Calculated properties

compound  system  theory  remark  result
MoF6 on unpassivated, bare Pd(111)  coverage 0.95 per nm², intact  r2SCAN+rVV10  this method missed its lab check  ΔE_ads (negative means binding) -0.98 eV
a-In–Ga–Zn–O with cation ratio In:Ga:Zn = 1:3:2  Zn atom (bonded to 4 O at 1.92 to 2.03 Å), defect-free, quenched sample 6  HSE06 on r2SCAN geometries  such values missed their lab check; a learned potential made the glass  nuclear quadrupole coupling constant C_Q of ⁶⁷Zn 14.5 MHz